First-principles data

When the surface reaction CHF$_{3}$_ads → CF$_{3}$_ads + H_ads on single-crystal Rh(111) is calculated with rev-vdW-DF2, the d(C–H) at the transition state for the bond being cleaved is 1.40 Å, the rigid-slab imaginary frequency at the first-order saddle point, given as a positive number is 746 cm^-1, the net adsorbate charge at the transition state from Bader analysis is -0.14 e and the zero-point vibrational energy correction to the forward reaction barrier is -0.17 eV.

We ran rev-vdW-DF2 on the surface reaction CH$_{2}$NH_ads → CHNH_ads + H_ads on single-crystal Ru(10-15) and found that its d(C–H) at the transition state for the bond being cleaved is 1.41 Å, its rigid-slab imaginary frequency at the first-order saddle point, given as a positive number is 652 cm^-1, its net adsorbate charge at the transition state from Bader analysis is -0.60 e and its zero-point vibrational energy correction to the forward reaction barrier is -0.16 eV.

We ran rev-vdW-DF2 on the step in which adsorbed CHCC and adsorbed O react to give adsorbed CCC and adsorbed OH on Mo(111) and found that its d(C–H) at the transition state for the bond being cleaved is 1.42 Å, its H-O bond length in the transition state (forming bond) is 1.22 Å, its rigid-slab imaginary frequency at the first-order saddle point, given as a positive number is 1408 cm^-1, its net adsorbate charge at the transition state from Bader analysis is -2.33 e and its zero-point vibrational energy correction to the forward reaction barrier is -0.13 eV.

When the surface reaction CH$_{3}$CH$_{2}$CHC_ads → CH$_{3}$CHCHC_ads + H_ads on single-crystal Ir(211) is calculated with rev-vdW-DF2, the d(C–H) at the transition state for the bond being cleaved is 1.47 Å, the rigid-slab imaginary frequency at the first-order saddle point, given as a positive number is 664 cm^-1, the net adsorbate charge at the transition state from Bader analysis is -0.21 e and the zero-point vibrational energy correction to the forward reaction barrier is -0.11 eV.